Computed values

Ru2Si (C2/m); r²SCAN; lightness in the CIE L*a*b* color space: 82; a*: 0.00; CIE 1976 b* coordinate: -2; C* (CIELAB color): 2
LiBa2Pd4Bi3 (P-4m2); r²SCAN+rVV10; lightness in the CIE L*a*b* color space: 72; a*: 4; CIE 1976 b* coordinate: 6; C* (CIELAB color): 7